First-principles data

Compound	Space group	System	Theory	Remark	Result
amorphous silicon nitride with 20 at.% incorporated H (SiN:H, simulated as Si44N62H26)	-	reaction Si-N + CH3OH → Si-OCH3 + H-N of one molecule with one Si-N bond, one typical site: 1.76 Å bond, attacked Si with 4 N neighbors, leaving N with 1 H and 2 Si neighbors, angles to the bond 103° and 121°	PBE0-D3(BJ) on r2SCAN+rVV10 geometries	barely checked against measurements; the glass is a bond-switching model; probably about 0.2 eV too low, to judge by coupled cluster on molecules; the attacked bond doesn't fully break	transition-state energy (relative to the free gas and the empty glass) 2.49 eV
T-phase (P42/nmc) HfO2 (110) film with 6 layers of metal ions and vacuum on both sides	-	indices for (a, b, c) = (3.6, 3.6, 5.2) Å, 1 NH3(ads) per 26 Å² on each side	r2SCAN on r2SCAN+rVV10 geometries	not checked against measurements; the film left that phase as it relaxed, and what it became depends on the search; the bare film was held to its symmetry	energy change from the bare film (per NH3 taken up, negative if favorable) -2.587 eV
Zn dissolved interstitially in amorphous silicon nitride SiN:H with 20% H	-	q = +2, EF = Eg/2 above the VBM, average of the lowest-energy sites of all cells	DD-PBE0 on r2SCAN geometries	not checked against measurements; the glass is a bond-switching model; the guest binds to a flaw of the glass in some cells	solution energy (against a free Zn atom) 0.59 eV
zinc-blende GaAs	F-43m	vacancy of As, charge 0, spin 1/2, about Cs symmetry	r2SCAN on HSE06 geometries	this charge is never the stable one	net spin on all the As atoms 0.35 electrons; net spin on all the Ga atoms 0.65 electrons
a free-standing (010) film of 2 cation layers cut from polar orthorhombic (Pca21) Hf0.5Zr0.5O2	-	polar axis c, Hf and Zr in alternate planes, in-plane lattice relaxed, with areas as cut, bare	r2SCAN+rVV10	not checked against measurements; the film left that phase as it relaxed, and what it became depends on the search	excess energy per surface area (mean of both faces, relative to the crystal) 1.926 J/m²; energy relative to the bulk monoclinic (P21/c) phase 1635.1 meV per cation; magnitude of the difference between its faces' vacuum levels 0.00 eV
AlCl3 adsorbed on Si(100)-(2×1) with one OH and one H per dimer, all OH on the same side of the row	-	undissociated, 0.85 molecules/nm²	rev-vdW-DF2//r2SCAN+rVV10	not checked against measurements	adsorption energy (against half a free Al2Cl6 molecule) -1.21 eV
amorphous In-Ga-Zn oxide (In:Ga:Zn = 2:1:3)	-	In atom (neighbours O at 2.04, 2.11, 2.12, 2.15 and 2.26 Å; nearest metal Ga at 2.93 Å; 4.78 Å from the defect) at an O vacancy (charge +1; the missing O was bonded to 2 In and 1 Zn; nearest metals In at 2.1 Å, In at 2.3 Å, Zn at 2.3 Å, In at 3.0 Å and In at 3.2 Å)	LAK on r2SCAN geometries	a learned potential made the glass; this form is never the stable one in HSE06	net s spin on the atom (in its PAW sphere) 0.004 electrons; net p spin on the atom (in its PAW sphere) 0.003 electrons; net d spin on the atom (in its PAW sphere) 0.001 electrons
BPSG (Si28B6P4O75 model, Si:B:P = 14:3:2)	-	reaction P-O + NH3 → P-NH2 + H-O of one molecule with one P-O bond, at a representative 1.57 Å P–O bond, attacked P coordinated by 4 O, leaving O by 1 P and 1 Si, P–O–Si angle 138°	r2SCAN on r2SCAN+rVV10 geometries	barely checked against measurements; the glass is a bond-switching model; other bonds change too; probably about 0.2 eV too low, to judge by coupled cluster on molecules; the highest of 2 saddles; the H passes by way of another atom; includes the molecule's move from another atom, where it may react more easily; a higher saddle may lie on the way	activation barrier (from the molecule's lowest state beside the bond) 1.88 eV
amorphous Al2O3 with 7.2 OH per nm²	-	trimethylaluminium adsorbed on a full inhibitor layer of acetic acid (bound by AcOH + OH* → C2H3O2* + H2O; 5.4 per nm²), less one molecule per cell,, 1.11 nm² cell	rev-vdW-DF2//r2SCAN+rVV10	not checked against measurements; one patch of a glass that a learned potential made; the reference layer relaxed to a lower form; the slab has a lower form	molecular adsorption energy (negative if bound) -1.25 eV
CH3C(CH2)CH3 adsorbed on the Al/Rh-terminated RhAl(110) surface	-	-	rev-vdW-DF2	-	zero-point energy change on adsorption 0.03 eV; net Bader charge on the adsorbate -0.16 e; work function change on adsorption (one adsorbate per 1.01 nm²) -0.75 eV; highest harmonic wavenumber of the adsorbate 3041 cm-1
gaseous Mo(EtCp)(CO)(NO)⁻	-	doublet, anion of: carbonyl(ethylcyclopentadienyl)(nitrosyl)molybdenum	ωB97X-D3(BJ)	-	Hirshfeld charge on the Mo atom 0.27 e; Hirshfeld charge on the ethylcyclopentadienyl ligand -0.43 e; Hirshfeld charge on the carbonyl ligand -0.35 e; Hirshfeld charge on the nitrosyl ligand -0.50 e; Hirshfeld spin population on the Mo atom 0.95; Hirshfeld spin population on the ethylcyclopentadienyl ligand 0.14
cleavage of the SiFBrI–I bond in gas-phase SiFBrI2	-	-	r2SCAN-D4//ωB97X-D3(BJ)	not checked against measurements	bond dissociation energy at 0 K 2.93 eV